{"compound": "monoclinic hafnium dioxide", "system": "arsenic substitutional on oxygen, O site in a shell of 4 Hf, mean radius 2.20 Å, charge states +4 and +3 with net moments of 1 μB and 0 μB respectively", "method": "DFT-HSE06", "remark": "it has rearranged away from the named sites; one charge is never the lowest (negative U); an unsure charge correction; the host also self-traps holes; such energies were too low in their lab check", "vertical luminescence energy for valence-band hole capture, initial defect charge +3 [eV]": 0.59, "vertical photoionisation energy for hole release from charge state +4 [eV]": 2.41}